Calculated properties

carbon incorporated at one Si lattice site 3.0 Å beneath the NiSi₂(111) surface (Si-terminated), C does not stay on-site when relaxed / r2SCAN+rVV10 on rescaled rev-vdW-DF2 geometries (remark: the same calculation in rev-vdW-DF2 missed its lab check on pure metals; a whole plane shifted sideways, so it may depend on the slab's size; reference state: a whole plane shifted sideways, so it may depend on the slab's size) / segregation energy E_seg with respect to the same type of site at a depth of 4.6 Å (negative if this site is favoured): -0.04 eV
non-crystalline SiCN hydrogenated to 21 at.% H (cell formula Si₄₆N₃₂C₂₆H₂₈), reaction Si-N + NH3 → Si-NH2 + H-N of one molecule with one Si-N bond, for one 1.73 Å bond taken as typical, with N (3-fold coordinated by Si, at 123° and 126° to the bond) displaced from the attacked Si (coordinated to 1 H, 2 N and 1 C) / transition-state theory on r2SCAN+rVV10 (remark: not checked against measurements; the glass is a bond-switching model; other bonds change too; this glass's gap and easiest reactions may be those of defects; the attacked bond doesn't fully break; no tunnelling or back reaction) / common logarithm of the rate per bond in s⁻¹ at sorption equilibrium with 1 bar of gas at 400 °C: -16.6 / common logarithm of the rate per bond in s⁻¹ at sorption equilibrium with 1 bar of gas at 900 °C: -7.5